crystal & method & remark & thermochemical threshold at 0 K [eV] \\
\hline
gas-phase dissociative ionization e⁻ + SiH3(CH2Ph) → SiH3 + CH2Ph⁺ + 2 e⁻ & CCSD(T)//ωB97X-D3(BJ) & not checked against measurements & 10.42 \\
GeCl$_{2}$ + I⁻ channel of DEA to gaseous GeCl$_{2}$I & CCSD(T)//ωB97X-D3(BJ) & not checked against measurements & -2.23 \\